DFT results

Compound  Symmetry  Method  Remark  Result
Li2CuO2  C2/m, monoclinic  r2SCAN meta-GGA  doubtful  density of states within about 0.4 eV of the Fermi level 0.449 states/eV per atom
SnSSe  Cm, monoclinic  r2SCAN+D3(BJ)  -  formation energy -0.50 eV per atom